Calculated properties

compound; case; method; remark; result
In-Ga-Zn oxide (amorphous, 1:3:2 metal atomic ratio); "O atom (bonded to 2 Ga and 1 Zn; 3.25 Å from the defect) at interstitial H (charge -1; as a hydroxyl; nearest metals Ga at 2.4 Å, Ga at 2.5 Å, Zn at 2.6 Å, Zn at 2.7 Å and In at 2.8 Å)"; HSE06 on r²SCAN geometries; "such values missed their lab check; a learned potential made the glass; metals trap two of the electrons, and in HSE06 such forms are almost never as stable as charge +1"; NQCC C_Q for ¹⁷O 5.67 MHz
In-Ga-Zn oxide (amorphous, 1:2:1 metal atomic ratio); "O atom (bonded to 1 In, 1 Ga and 1 Zn; 3.22 Å from the defect) at an O vacancy (charge +2; the missing O was bonded to 1 In, 2 Ga and 1 Zn; nearest metals Ga at 2.4 Å, Zn at 2.5 Å, In at 2.5 Å, Ga at 2.8 Å and Ga at 3.6 Å)"; HSE06 on r²SCAN geometries; "such values missed their lab check; a learned potential made the glass"; NQCC C_Q for ¹⁷O 5.12 MHz
In-Ga-Zn oxide (amorphous, 1:4:1 metal atomic ratio); "O atom (bonded to 2 Ga and 1 Zn; 3.51 Å from the defect) at interstitial H (charge -1; as a hydroxyl; nearest metals Ga at 2.4 Å, Zn at 2.6 Å, In at 2.8 Å, In at 2.9 Å and Ga at 3.2 Å)"; HSE06 on r²SCAN geometries; "such values missed their lab check; a learned potential made the glass; metals trap two of the electrons, and in HSE06 such forms are almost never as stable as charge +1"; NQCC C_Q for ¹⁷O 6.09 MHz
InGaZnO4 (amorphous); "O atom (neighbours Ga at 1.89 Å (which has 4 O), Zn at 2.11 Å (5 O), In at 2.15 Å (5 O), In at 2.54 Å (6 O); 2.41 Å from the defect) at interstitial H (charge -1; as H on metal; nearest metals Zn at 1.8 Å, Ga at 1.8 Å, In at 2.1 Å, In at 2.7 Å and Zn at 3.1 Å)"; LAK on r²SCAN geometries; "such values missed their lab check; a learned potential made the glass; usually not the lowest form at this charge; the sign means little, as η is near 1"; "NQCC C_Q for ¹⁷O 3.41 MHz; quadrupolar asymmetry parameter ηQ 0.91"
In-Ga-Zn oxide (amorphous, 3:1:2 metal atomic ratio); O atom (bonded to 3 In and 1 Zn at 2.08 to 2.26 Å), pristine, quenched model 3; LAK on r²SCAN geometries; "such values missed their lab check; a learned potential made the glass"; NQCC C_Q for ¹⁷O -2.64 MHz
non-crystalline In-Ga oxide of metal composition In:Ga = 1:5; "O atom (bonded to 3 Ga; 3.48 Å from the defect) at interstitial H (charge -1; as a hydroxyl; nearest metals Ga at 2.3 Å, Ga at 2.4 Å, In at 2.6 Å, Ga at 2.8 Å and Ga at 3.0 Å)"; r2SCAN; "such values missed their lab check; a learned potential made the glass; metals trap two of the electrons, and in HSE06 such forms are almost never as stable as charge +1"; "NQCC C_Q for ¹⁷O 6.25 MHz; quadrupolar asymmetry parameter ηQ 0.69"
non-crystalline In-Ga oxide of metal composition In:Ga = 1:1; "O atom (bonded to 2 In and 2 Ga; 3.35 Å from the defect) at interstitial H (charge -1; as a hydroxyl; nearest metals Ga at 2.6 Å, In at 2.6 Å, In at 2.6 Å, In at 2.7 Å and In at 3.2 Å)"; HSE06 on r²SCAN geometries; "such values missed their lab check; a learned potential made the glass; it may ionize in a larger cell; metals trap two of the electrons, and in HSE06 such forms are almost never as stable as charge +1"; NQCC C_Q for ¹⁷O -2.55 MHz
In-Ga-Zn oxide (amorphous, 2:2:1 metal atomic ratio); "O atom (bonded to 4 In; 2.82 Å from the defect) at interstitial H (charge -1; as H on metal; nearest metals Zn at 1.6 Å, In at 2.0 Å, In at 3.3 Å, Ga at 3.4 Å and In at 3.6 Å)"; r2SCAN; "such values missed their lab check; a learned potential made the glass; usually not the lowest form at this charge; includes a lasting rearrangement of the glass"; "NQCC C_Q for ¹⁷O 1.32 MHz; quadrupolar asymmetry parameter ηQ 0.43"
amorphous In2O3; "O atom (bonded to 4 In; 2.86 Å from the defect) at interstitial H (charge -1; as a hydroxyl; nearest metals In at 2.4 Å, In at 2.5 Å, In at 2.6 Å, In at 2.8 Å and In at 3.1 Å)"; HSE06 on r²SCAN geometries; "such values missed their lab check; a learned potential made the glass; the structure isn't a minimum in HSE06; metals trap two of the electrons, and in HSE06 such forms are almost never as stable as charge +1; includes a lasting rearrangement of the glass"; NQCC C_Q for ¹⁷O 2.03 MHz
non-crystalline In-Zn oxide of metal composition In:Zn = 1:1; "O atom (bonded to 2 In and 2 Zn; 2.82 Å from the defect) at an O vacancy holding one H (charge -1; as H on metal; the missing O was bonded to 1 In and 3 Zn; nearest metals Zn at 1.8 Å, Zn at 2.1 Å, In at 2.2 Å, Zn at 2.4 Å and Zn at 3.3 Å)"; r2SCAN; "such values missed their lab check; a learned potential made the glass; it may ionize in a larger cell; metals trap two of the electrons, and in HSE06 such forms are almost never as stable as charge +1"; "NQCC C_Q for ¹⁷O -2.66 MHz; quadrupolar asymmetry parameter ηQ 0.22"
In-Ga-Zn oxide (amorphous, 4:2:3 metal atomic ratio); O atom (bonded to 1 In, 1 Ga and 1 Zn at 1.82 to 2.23 Å), pristine, quenched model 2; LAK on r²SCAN geometries; "such values missed their lab check; a learned potential made the glass; the sign means little, as η is near 1"; NQCC C_Q for ¹⁷O -4.49 MHz
non-crystalline In-Ga oxide of metal composition In:Ga = 2:1; "O atom (bonded to 4 In; 3.50 Å from the defect) at an O vacancy holding one H (charge -1; as H on metal; the missing O was bonded to 2 In and 1 Ga; nearest metals In at 1.8 Å, In at 2.2 Å, Ga at 2.9 Å, Ga at 3.2 Å and Ga at 3.2 Å)"; HSE06 on r²SCAN geometries; "such values missed their lab check; a learned potential made the glass; it may ionize in a larger cell; metals trap two of the electrons, and in HSE06 such forms are almost never as stable as charge +1; the sign means little, as η is near 1"; NQCC C_Q for ¹⁷O -1.55 MHz
In-Ga-Zn oxide (amorphous, 1:3:6 metal atomic ratio); O atom (bonded to 1 Ga and 2 Zn at 1.80 to 1.89 Å), pristine, quenched model 2; r²SCAN with semicore states; "such values missed their lab check; a learned potential made the glass"; NQCC C_Q for ¹⁷O 3.11 MHz
amorphous Ga-Zn oxide (Ga:Zn = 5:1); "O atom (bonded to 3 Ga; to 4 Ga without the defect; 3.39 Å from the defect) at interstitial H (charge -1; as H on metal; nearest metals Ga at 1.6 Å, Ga at 2.4 Å, Ga at 2.9 Å, Ga at 3.0 Å and Zn at 3.1 Å)"; LAK on r²SCAN geometries; "such values missed their lab check; a learned potential made the glass; usually not the lowest form at this charge"; NQCC C_Q for ¹⁷O 3.27 MHz
amorphous In-Ga oxide (In:Ga = 1:2); "O atom (bonded to 2 In and 1 Ga; 3.19 Å from the defect) at an O vacancy (charge +2; the missing O was bonded to 4 In; nearest metals In at 2.0 Å, In at 2.2 Å, In at 2.5 Å, Ga at 3.2 Å and In at 3.5 Å)"; HSE06 on r²SCAN geometries; "such values missed their lab check; a learned potential made the glass; includes a lasting rearrangement of the glass"; NQCC C_Q for ¹⁷O 4.92 MHz
In-Ga-Zn oxide (amorphous, 5:1:6 metal atomic ratio); O atom (bonded to 2 In, 1 Ga and 1 Zn at 1.93 to 2.20 Å), pristine, quenched model 1; HSE06 on r²SCAN geometries; "such values missed their lab check; a learned potential made the glass"; NQCC C_Q for ¹⁷O 1.94 MHz
amorphous In-Ga-Zn oxide (In:Ga:Zn = 2:1:1); "O atom (bonded to 1 In, 1 Ga and 1 Zn; 2.67 Å from the defect) at interstitial H (charge +1; as a hydroxyl; nearest metals In at 2.6 Å, In at 2.8 Å, In at 2.8 Å, In at 3.0 Å and Ga at 3.1 Å)"; HSE06 on r²SCAN geometries; "such values missed their lab check; a learned potential made the glass"; NQCC C_Q for ¹⁷O 5.91 MHz
non-crystalline In-Zn oxide of metal composition In:Zn = 1:3; "O atom (bonded to 2 In and 2 Zn; 3.22 Å from the defect) at an O vacancy holding one H (charge +1; as H on metal; the missing O was bonded to 1 In and 3 Zn; nearest metals Zn at 1.9 Å, In at 2.1 Å, Zn at 2.3 Å, Zn at 2.8 Å and Zn at 3.2 Å)"; LAK on r²SCAN geometries; "such values missed their lab check; a learned potential made the glass"; NQCC C_Q for ¹⁷O -2.67 MHz
In-Ga-Zn oxide (amorphous, 2:1:3 metal atomic ratio); "O atom (bonded to 2 In and 1 Zn; 2.09 Å from the defect) at interstitial H (charge -1; as a hydroxyl; nearest metals Zn at 2.5 Å, Zn at 2.5 Å, Zn at 2.6 Å, In at 2.7 Å and In at 2.7 Å)"; LAK on r²SCAN geometries; "such values missed their lab check; a learned potential made the glass; metals trap two of the electrons, and in HSE06 such forms are almost never as stable as charge +1; includes a lasting rearrangement of the glass"; NQCC C_Q for ¹⁷O -5.63 MHz
In-Ga-Zn oxide (amorphous, 2:1:2 metal atomic ratio); "O atom (bonded to 1 Ga and 3 Zn; 3.45 Å from the defect) at interstitial H (charge -1; as a hydroxyl; nearest metals Ga at 2.4 Å, Zn at 2.4 Å, Zn at 2.6 Å, Zn at 2.7 Å and Zn at 2.9 Å)"; LAK on r²SCAN geometries; "such values missed their lab check; a learned potential made the glass; metals trap two of the electrons, and in HSE06 such forms are almost never as stable as charge +1; includes a lasting rearrangement of the glass"; NQCC C_Q for ¹⁷O -2.80 MHz
In-Ga-Zn oxide (amorphous, 3:1:1 metal atomic ratio); "O atom (bonded to 2 In and 1 Ga; 3.23 Å from the defect) at interstitial H (charge +1; as a hydroxyl; nearest metals In at 2.4 Å, In at 2.8 Å, Zn at 2.8 Å, In at 2.8 Å and In at 2.9 Å)"; r2SCAN; "such values missed their lab check; a learned potential made the glass"; "NQCC C_Q for ¹⁷O 5.35 MHz; quadrupolar asymmetry parameter ηQ 0.56"
non-crystalline In-Zn oxide of metal composition In:Zn = 1:5; "O atom (bonded to 3 Zn; 3.88 Å from the defect) at an O vacancy (charge +2; the missing O was bonded to 4 Zn; nearest metals Zn at 1.9 Å, Zn at 2.3 Å, Zn at 2.3 Å, Zn at 2.6 Å and Zn at 3.1 Å)"; HSE06 on r²SCAN geometries; "such values missed their lab check; a learned potential made the glass"; NQCC C_Q for ¹⁷O 3.99 MHz
In-Ga-Zn oxide (amorphous, 1:1:2 metal atomic ratio); "O atom (bonded to 1 Ga and 3 Zn; to 1 Ga and 2 Zn without the defect; 2.58 Å from the defect) at an O vacancy (charge +2; the missing O was bonded to 1 In, 1 Ga and 2 Zn; nearest metals Zn at 1.8 Å, In at 2.3 Å, Zn at 2.5 Å, Zn at 3.0 Å and Ga at 3.1 Å)"; LAK on r²SCAN geometries; "such values missed their lab check; a learned potential made the glass; includes a lasting rearrangement of the glass; the sign means little, as η is near 1"; NQCC C_Q for ¹⁷O 1.07 MHz
non-crystalline In-Ga oxide of metal composition In:Ga = 3:1; "O atom (bonded to 4 In; 3.56 Å from the defect) at interstitial H (charge -1; as a hydroxyl; nearest metals In at 2.7 Å, In at 2.7 Å, In at 2.7 Å, In at 2.8 Å and In at 2.9 Å)"; r2SCAN; "such values missed their lab check; a learned potential made the glass; it may ionize in a larger cell; metals trap two of the electrons, and in HSE06 such forms are almost never as stable as charge +1"; "NQCC C_Q for ¹⁷O -1.44 MHz; quadrupolar asymmetry parameter ηQ 0.48"
In-Ga-Zn oxide (amorphous, 5:1:3 metal atomic ratio); "O atom (bonded to 3 In; 3.42 Å from the defect) at an O vacancy (charge 0; the missing O was bonded to 3 In and 1 Zn; nearest metals In at 1.7 Å, In at 1.9 Å, Zn at 2.2 Å, In at 2.7 Å and In at 3.5 Å)"; LAK on r²SCAN geometries; "such values missed their lab check; a learned potential made the glass"; NQCC C_Q for ¹⁷O 4.46 MHz